First-principles data

According to r2SCAN+rVV10, an ultrathin sheet of rhombohedral GeCrTe3 in R-3 (1 layer) has an E_vac − E_CBM of 4.5 eV. According to PET-OMat-S (machine-learned potential), the (010) surface of HfZrO4 in Pc (5.0 Å film) has a surface energy σ of 1.5 J/m². According to PBE, a monoclinic HfTiO4(001) slab in P2/c (10.2 Å film) has an E_vac − E_CBM of 3.9 eV. According to PBEsol, 6H-ZnS in P63mc has a computed Eg (direct) of 2.263 eV. When ZnS (P63mc) is measured, the band gap is 3.84 eV (6H). At the SevenNet-0 (machine-learned potential) level, a hexagonal GeTe(10-10) slab in P63/mmc (11.0 Å film) shows a surface energy σ of 0.2 J/m². At the PBEsol level, tetragonal InGaN2 in P-4m2 shows a unit-cell edge length a of 3.337 Å and a c-axis lattice parameter of 4.784 Å. According to AM05, a neutral N vacancy (next to 3 Nb and 3 Ti) in Ti2NbMoN4 in P-3m1 (32-atom cell) has a N(E) within ~0.4 eV of EF of 0.584 states/eV per atom. At the rSCAN level, AgPb in Pm-3m shows a V/N of 24 Å³/atom.